Simulation summary

initially clean Al(111) surface with F at a coverage of 7.3 × 10¹⁴ cm⁻², recoil ejection of F from the surface, kick along the outward normal to the F atom, which has 1 F-Al bond to the surface and is outermost, 0.83 nm² cell at 0 K | r2SCAN molecular dynamics (remark: not checked against measurements) | estimated outward kinetic energy of the ejected F atom after a recoil of 8.233 eV: 0.07 eV | estimated outward kinetic energy of the ejected F atom after a recoil of 10.11 eV: 2.42 eV
initially clean Mo(110) surface with F at a coverage of 4.8 × 10¹⁴ cm⁻², recoil ejection of F from the surface, kick along the outward normal to the F atom, which has 3 F-Mo bonds to the surface and is outermost, 0.84 nm² cell at 0 K | r2SCAN molecular dynamics (remark: not checked against measurements; the fragment may still share charge with the slab where its flight was stopped) | estimated outward kinetic energy of the ejected F atom after a recoil of 5.613 eV: 0.17 eV
fluorine-modified germanium (100) (starting surface: clean, p(2×2) asymmetric dimers, amount added: 15.6 atoms/nm²), recoil ejection of F from the surface, kick along the outward normal to the F atom, which has 1 F-Ge bond to the surface and is outermost, 1.28 nm² cell at 0 K | r2SCAN molecular dynamics (remark: not checked against measurements) | estimated outward kinetic energy of the ejected F atom after a recoil of 6.694 eV: 0.56 eV | estimated outward kinetic energy of the ejected F atom after a recoil of 7.335 eV: 1.44 eV